Calculated properties

Formula & System & Theory & Remark & Result \\
\hline
Si0.5Ge0.5(100)-(2×1), with one H on each dimer atom & etch step (*GeH)(*Si)2SiH + H2O(g) → (*GeH)(*Si)SiH(OH) + *SiH (H2O breaking the Si-Si back bond), at the Si that starts bonded to H at 1.49, Si at 2.35, Si at 2.36 and Ge at 2.46 Å, whose 2.36 Å bond breaks, 1.22 nm² cell & r2SCAN+rVV10 & this method missed its lab check on barriers; one random arrangement of the alloy & energy barrier from the adsorbed reactants to the transition state 1.53 eV; ΔE$_{TS}$ vs. isolated reactants 1.28 eV; energy barrier for the reverse reaction 1.46 eV; overall activation barrier ΔE‡ (largest uphill difference between any state and a subsequent one) 1.53 eV \\
H-terminated Ge(111) (one H per surface Ge atom) & etch step (*Ge)3GeH + HF(g) + NH3(g) → (*Ge)3GeF + H2(g) + NH3(g) (HF replacing H, with NH3 as the proton's relay), 1.25 nm² slab model & r2SCAN+rVV10 & this method missed its lab check on barriers & energy barrier from the adsorbed reactants to the transition state 1.22 eV; ΔE$_{TS}$ vs. isolated reactants 0.32 eV; backward barrier from the surface-bound products 0.97 eV \\
methylated amorphous SiO$_2$ with 2.8 Si-CH$_3$/nm² and 1.4 OH/nm² (model of SiOCH) & reaction SiMe3(NHSiMe3) → hmds* + H* (by N-H scission, opening one of the surface's Si-O bonds; SiMe3(NHSiMe3) = hexamethyldisilazane), slab cell with a surface area of 1.45 nm² & HSE06-D3(BJ)//r2SCAN+rVV10 & r2SCAN+rVV10 missed its lab check on barriers; a higher saddle may lie on the way; one patch of a glass that a learned potential made; the saddle may be that of another motion; the slab may have a lower form & E$_a$ from the adsorbed state 2.04 eV; saddle-point energy relative to the isolated reactants 0.90 eV \\
amorphous Si$_3$N$_4$, surface groups: 4.3 NH$_2$/nm² + 4.3 NH/nm² & reaction N-H* + MoO2(acac)2 → N-MoO2(acac)* + Hacac (MoO2(acac)2 = bis(acetylacetonato)dioxomolybdenum), slab cell with a surface area of 2.33 nm² & HSE06-D3(BJ)//r2SCAN+rVV10 & r2SCAN+rVV10 missed its lab check on barriers; a lower path may exist; its edge-sharing tetrahedra may be unusually reactive; one patch of a glass that a learned potential made; the slab has a lower form & E$_a$ from the adsorbed state 0.66 eV; saddle-point energy relative to the isolated reactants -0.70 eV \\
Al$_2$O$_3$ with an amorphous structure & reaction Al-O + H2 → Al-H + H-O of one molecule with one Al-O bond, one scissile bond of 1.72 Å selected for a low-lying transition state, with 4 O around the target Al and 3 Al around the leaving O, whose other bonds are at 127° and 148° to it & PBE0-D3(BJ) on r2SCAN+rVV10 geometries & barely checked against measurements; a learned potential made the glass; other bonds change too; probably about 0.2 eV too low, to judge by coupled cluster on molecules; the search is unsure in glasses with a metal; the attacked bond doesn't fully break; a higher saddle may lie on the way & reaction barrier measured from the molecule's most stable state beside the bond 0.67 eV \\
H-terminated Si(001)-(2×1) with a nearby top-layer C atom (one atom, nearest equivalent site not bonded to the reaction site) & reaction H* + H* → H2(g) (recombinative desorption) at the two atoms of one dimer (Si-H and Si-H), lateral cell area of 2.36 nm² & r2SCAN+rVV10 & this method missed its lab check on barriers & activation energy 2.66 eV; backward barrier from the adsorbed products 0.50 eV \\
Si(111), with one H on each top Si atom & etch step (*Si)GeHCl2 + HCl(g) → *SiH + GeHCl3(g) (HCl breaking the last Ge-Si back bond), 1.15 nm² cell & HSE06-D3(BJ)//r2SCAN+rVV10 & r2SCAN+rVV10 missed its lab check on barriers & energy barrier from the adsorbed reactants to the transition state 2.08 eV; ΔE$_{TS}$ vs. isolated reactants 1.81 eV; backward barrier from the surface-bound products 2.00 eV \\
clean GaAs(110) surface & reaction Mg (adatom) + Ga (top layer) → Mg (top layer) + Ga (adatom) (an adatom's exchange into the top layer), lateral cell area of 1.35 nm² & rev-vdW-DF2//r2SCAN+rVV10 & not checked against measurements & activation energy 0.98 eV; activation energy for the back reaction 0.85 eV \\
pristine TiN(100) & reaction [C4H7O]* + HfCl4 → Cl* + [C4H7O]HfCl3* at a full inhibitor layer of butanal (bound by butanal → C4H7O* + ½ H2; 5.6 per nm²), slab cell with a surface area of 1.78 nm² & rev-vdW-DF2//r2SCAN+rVV10 & not checked against measurements; from a constrained structure, not a true saddle; its electronic state is in doubt & E$_a$ from the adsorbed state 1.41 eV \\
5-fold site on the GaF$_3$(01$\bar{1}$2) surface & ligand transfer F* + Si(CH3)4 → CH3* + SiF(CH3)3, which hands CH3 to a top Ga atom (originally bonded to 5 F), A = 2.01 nm² per surface cell & r2SCAN+rVV10 & this method missed its lab check on barriers & intrinsic activation energy (relative to the adsorbed reactant) 0.76 eV; ΔE$_{TS}$ (relative to the separated reactants) -0.34 eV; backward barrier from the adsorbed product state 1.28 eV; max_(i<j) (E$_j$ − E$_i$) along the reaction path, including desorption 1.55 eV \\
bare C54-TiSi2(001) & reaction Ru(EtCp)(NC4H4) → Ru(EtCp)* + NC4H4* (Ru(EtCp)(NC4H4) = (ethylcyclopentadienyl)(pyrrolyl)ruthenium), 1.57 nm² cell & rev-vdW-DF2//r2SCAN+rVV10 & r2SCAN+rVV10 missed its lab check on barriers; a higher saddle may lie on the way; the adsorbed molecule has a nearly broken bond; the slab has a lower form & E$_a$ from the adsorbed state 0.53 eV \\
a-SiC:H with 42 at.% H (modeled as Si$_{40}$C$_{44}$H$_{60}$) & reaction Si-Si + H2 → Si-H + H-Si of one molecule with one Si-Si bond, for the bond that gave the lowest TS in the search & r2SCAN+rVV10 & barely checked against measurements; the glass is a bond-switching model; probably about 0.2 eV too low, to judge by coupled cluster on molecules & reaction barrier measured from the molecule's most stable state beside the bond 1.43 eV \\
AlF$_3$/α-AlF$_3$(01$\bar{1}$2) with one AlF$_3$ unit added & ligand transfer F* + SiCl(CH3)3 → Cl* + SiF(CH3)3, which hands Cl to the added Al atom (originally bonded to 5 F), A = 1.92 nm² per surface cell & ωB97M-V//r2SCAN+rVV10 & r2SCAN+rVV10 missed its lab check on barriers; the barrier may be largely the molecule's release from another site & intrinsic activation energy (relative to the adsorbed reactant) 1.83 eV; ΔE$_{TS}$ (relative to the separated reactants) 0.70 eV; backward barrier from the adsorbed product state 1.44 eV; max_(i<j) (E$_j$ − E$_i$) along the reaction path, including desorption 1.83 eV \\
bare Ru(0001) & reaction MoCp2H2 → MoH(C5H5)2* + H* (MoCp2H2 = bis(cyclopentadienyl)dihydridomolybdenum), 1.01 nm² cell & RPBE//r2SCAN+rVV10 & r2SCAN+rVV10 missed its lab check on barriers; a higher saddle may lie on the way; a lower path may exist; a structure isn't fully relaxed; crowded by its periodic images; the adsorbed molecule has a nearly broken bond & E$_a$ from the adsorbed state 1.31 eV \\
amorphous MoO3 with 4.1 OH per nm² (a model of molybdenum's native oxide) & reaction O-H* + HfCl4 → O-HfCl3* + HCl, 1.46 nm² cell & ωB97M-V//r2SCAN+rVV10 & r2SCAN+rVV10 missed its lab check on barriers; one patch of a glass that a learned potential made & E$_a$ from the adsorbed state 0.67 eV; saddle-point energy relative to the isolated reactants -0.44 eV \\
model ruthenium native oxide, disordered RuO$_2$ on Ru(0001), OH density 3.8 per nm² & reaction O-H* + WF6 → O-WF5* + HF, slab cell with a surface area of 1.57 nm² & RPBE//r2SCAN+rVV10 & r2SCAN+rVV10 missed its lab check on barriers; a lower path may exist; includes a rearrangement of the surface; its electronic state is in doubt; one patch of a glass that a learned potential made & E$_a$ from the adsorbed state 0.51 eV \\
hydroxylated hexagonal La2O3(0001), with 10.0 OH per nm² & reaction O-H* + MoO2Cl2 → O-MoO2Cl* + HCl (first ligand exchange), 1.20 nm² cell & r2SCAN+rVV10 & this method missed its lab check on barriers; a higher saddle may lie on the way; a lower path may exist; the saddle covers only a later part of the step; the saddle may be that of another motion & E$_a$ from the start of the path 1.48 eV; energy of the transition state above the separated reactants -1.68 eV; reverse barrier relative to an intermediate state 0.07 eV; ΔE‡_overall, largest rise from any state to a subsequent one, desorption step included 1.75 eV \\
amorphous HfO$_2$ with 6.7 OH per 100 Å² of surface & reaction O-H* + Ru(EtCp)(dmpd) → O-Ru(dmpd)* + EtCpH (Ru(EtCp)(dmpd) = (2,4-dimethylpentadienyl)(ethylcyclopentadienyl)ruthenium), slab cell with a surface area of 1.19 nm² & r2SCAN+rVV10 & this method missed its lab check on barriers; crowded by its periodic images; one patch of a glass that a learned potential made & E$_a$ from the adsorbed state 2.03 eV; saddle-point energy relative to the isolated reactants 0.61 eV \\
2×1-reconstructed Si(001), otherwise H-terminated & reaction Si2H6(g) → SiH3* + SiH3* (dissociative adsorption; SiH3 goes to the Si atom and SiH3 to the Ga atom) at the two atoms of one dimer (bare Si and bare Ga), lateral cell area of 2.36 nm² & HSE06-D3(BJ)//r2SCAN+rVV10 & r2SCAN+rVV10 missed its lab check on barriers & activation barrier from the adsorbed state 0.52 eV; energy of the transition state above the separated reactants -0.09 eV; E$_a$,overall (largest energy increase from any state to a later one) 0.52 eV \\
pseudomorphic Si$_{0.25}$Ge$_{0.75}$(001)-2×1 on the Si lattice (−3.0% strain), with co-adsorbed H on sites surrounding the reaction site & reaction Si2H6(g) → SiH3* + SiH3* (dissociative adsorption) at the two atoms of one dimer (bare Si and bare Si), lateral cell area of 2.36 nm² & HSE06-D3(BJ)//r2SCAN+rVV10 & r2SCAN+rVV10 missed its lab check on barriers; one random arrangement of the alloy & activation barrier from the adsorbed state 0.37 eV; energy of the transition state above the separated reactants -0.30 eV; activation energy for the back reaction 2.53 eV; E$_a$,overall (largest energy increase from any state to a later one) 0.37 eV \\
bare tungsten(110) & reaction [C5H14NSi]* + Mo(NtBu)2(NMe2)2 → NMe2* + [C5H14NSi]Mo(NtBu)2(NMe2)* (Mo(NtBu)2(NMe2)2 = bis(tert-butylimido)bis(dimethylamido)molybdenum) at a full inhibitor layer of (dimethylamino)trimethylsilane (bound by SiMe3(NMe2) → SiC5H14N* + ½ H2; 2.0 per nm²), slab cell with a surface area of 1.48 nm² & optB88-vdW//r2SCAN+rVV10 & not checked against measurements; its electronic state is in doubt & E$_a$ from the adsorbed state 2.26 eV \\
a-Si$_2$N$_2$O surface with 1.7 NH$_2$ nm⁻², 3.4 OH nm⁻² and 3.4 NH nm⁻² & reaction N-H* + Si2H6 → N-SiH3* + SiH4, slab cell with a surface area of 1.18 nm² & r2SCAN+rVV10 & this method missed its lab check on barriers; its edge-sharing tetrahedra may be unusually reactive; one patch of a glass that a learned potential made; the slab has a lower form & E$_a$ from the adsorbed state 1.77 eV; saddle-point energy relative to the isolated reactants 1.30 eV \\
amorphous TiO$_2$ with 4.1 OH per 100 Å² of surface & reaction O-H* + Ru(cymene)(chd) → O-Ru(cymene)(chd·H)* (Ru(cymene)(chd) = (1,3-cyclohexadiene)(p-cymene)ruthenium), slab cell with a surface area of 1.46 nm² & rev-vdW-DF2//r2SCAN+rVV10 & r2SCAN+rVV10 missed its lab check on barriers; a lower path may exist; one patch of a glass that a learned potential made & E$_a$ from the adsorbed state 0.45 eV; saddle-point energy relative to the isolated reactants -0.69 eV \\
adsorbate-free Pt(111) & etch step Cl2(g) → Cl (on 1 Pt) + Cl (on 3 Pt) (Cl2 breaking its Cl-Cl bond), A = 1.07 nm² per surface cell & r2SCAN+rVV10 & not checked against measurements; no saddle was found & E$_{TS}$ − E$_{IS}$ 0.00 eV \\
amorphous SiOCN with 11% H (modelled as Si40O40N18C10H14) & reaction Si-C + HF → Si-F + H-C of one molecule with one Si-C bond, at the bond with the lowest transition state found & PBE0-D3(BJ) on r2SCAN+rVV10 geometries & barely checked against measurements; the glass is a bond-switching model; probably about 0.2 eV too low, to judge by coupled cluster on molecules & reaction barrier measured from the molecule's most stable state beside the bond 1.15 eV \\
otherwise H-covered Si(001)-2×1 & reaction SiH2Cl2(g) → SiH2Cl* + Cl* (dissociative adsorption; SiH2Cl goes to the As atom and Cl to the Si atom) at the two atoms of one dimer (bare Si and bare As), 2.36 nm² cell & RPBE//r2SCAN+rVV10 & r2SCAN+rVV10 missed its lab check on barriers; a barrierless path may exist; a lower path may exist & activation barrier from the adsorbed state 0.89 eV; energy of the transition state above the separated reactants 1.17 eV; activation energy for the back reaction 0.73 eV; E$_a$,overall (largest energy increase from any state to a later one) 1.17 eV \\
clean Al0.5Ga0.5N(10-10) & reaction NH3(g) → NH2* + H* (dissociative adsorption; NH2 goes to the Ga atom and H to the N atom) at two bonded surface atoms (bare Ga and bare N), 1.27 nm² cell & HSE06-D3(BJ)//r2SCAN+rVV10 & r2SCAN+rVV10 missed its lab check on barriers; one random arrangement of the alloy; the adsorbed state is at another site & activation barrier from the adsorbed state 1.16 eV \\
amorphous Ta$_2$O$_5$ with 4.7 OH per 100 Å² of surface & reaction O-H* + HfCp2Me2 → O-Hf(C5H5)Me2* + CpH (HfCp2Me2 = bis(cyclopentadienyl)dimethylhafnium), slab cell with a surface area of 1.27 nm² & HSE06-D3(BJ)//r2SCAN+rVV10 & r2SCAN+rVV10 missed its lab check on barriers; one patch of a glass that a learned potential made; the slab has a lower form & E$_a$ from the adsorbed state 1.49 eV; saddle-point energy relative to the isolated reactants -0.09 eV \\
(110)-oriented ZnF$_2$ surface & ligand transfer F* + TiCl4 → Cl* + TiFCl3, which hands Cl to a top Zn atom (originally bonded to 5 F), A = 1.65 nm² per surface cell & RPBE//r2SCAN+rVV10 & r2SCAN+rVV10 missed its lab check on barriers; a lower path may exist; the saddle may be that of another motion & forward barrier measured from an intermediate 1.46 eV; ΔE$_{TS}$ (relative to the separated reactants) 1.56 eV; barrier for the reverse step, starting from an intermediate 0.84 eV; max_(i<j) (E$_j$ − E$_i$) along the reaction path, including desorption 1.60 eV \\
H-terminated Si(001)-(2×1) with a nearby top-layer Sn atom (one atom, nearest equivalent site not bonded to the reaction site) & reaction H* + H* → H2(g) (recombinative desorption) at the two atoms of one dimer (Si-H and Si-H), lateral cell area of 2.36 nm² & RPBE//r2SCAN+rVV10 & r2SCAN+rVV10 missed its lab check on barriers & activation energy 2.53 eV; backward barrier from the adsorbed products 0.69 eV \\